First-principles data

Formula  Space group  System  Theory  Remark  Result
cubic Bi₃Ca  Pm3̄m, no. 221  fixed BaBi₃ cell  DFT-PBEsol  doubtful  DOS near EF (about ±0.2 eV) 0.476 states/eV per atom; mean carrier speed at the Fermi energy 9.319 10⁵ m/s
cubic Si₄Ge₃C  P4̄3m, no. 215  under uniaxial strain of -1% in the [111] direction  PET-OMAD-S (machine-learned potential)  -  V/N 17.8 Å3/atom
monoclinic Nb₂TaN₃  P2₁/m, no. 11  -  DFT (r2SCAN)  -  shortest N–neighbor distance in the first coordination shell 2.165 Å; maximum first-shell N–neighbour separation r_max 2.298 Å
hexagonal Nb₃Mn₃YGe₆  P6mm, no. 183  -  vdW-DF-C09  -  total magnetic moment per atom 0.45 μB per atom